Computed values

Calculations on a Mo atom (bonded to 5 Cl, and to 3 Ir of the surface) of intact adsorbed MoCl5 on bare Ir(111) (coverage 0.98 per nm²) with r2SCAN+rVV10 (remark: may be in another magnetic state) yield a shortest Mo–Cl bond length of 2.32 Å, a longest Mo–Cl bond of 2.57 Å, a shortest Mo(adsorbate)–Ir(surface) bond length of 2.50 Å, a longest Mo–Ir(surf) bond length of 2.83 Å and a height above the topmost non-hydrogen atom of the adsorbate-free surface of 2.2 Å. Calculations on a Mo atom (in Cl3Mo; bonded to 3 Cl, and to 7 Al of the surface) of the adsorbed product of the step MoCl4* → MoCl3* + Cl* (earlier: MoCl5 dissociates at its bond to Cl) on bare Al(111) (coverage 0.91 per nm²) with r2SCAN+rVV10 (remark: the product may have lower forms) yield a shortest Mo–Cl bond length of 2.63 Å, a longest Mo–Cl bond of 2.70 Å, a shortest Mo(adsorbate)–Al(surface) bond length of 2.60 Å, a longest Mo–Al(surf) bond length of 2.82 Å and a height above the topmost non-hydrogen atom of the adsorbate-free surface of 1.3 Å.